Calculated properties

ordered Rb$_{0.5}$Li$_{0.5}$Br (Immm), under an applied pressure of 6 GPa by r²SCAN -> lowest optical phonon frequency at Γ (imaginary shown as negative) 55.70 cm-1, average high-frequency dielectric constant 2.919, isotropically averaged refractive index n(λ → ∞) 1.709
InPtMg (F$\bar{4}$3m) by PET-OMAD-S (machine-learned potential) (remark: without LO-TO splitting) -> top zone-centre optical mode 231 cm-1
CaHgI₂ (#166) by r²SCAN (remark: doubtful) -> orientationally averaged effective hole mass (harmonic average) 2.582 m0
TiZrSi (I4/mmm) by PBEsol+DMFT -> largest persistent d-electron local moment in the paramagnet 0.302 μB, largest instantaneous d-shell magnetic moment 1.659 μB, quasiparticle mass enhancement factor m*/m$_b$ 1.223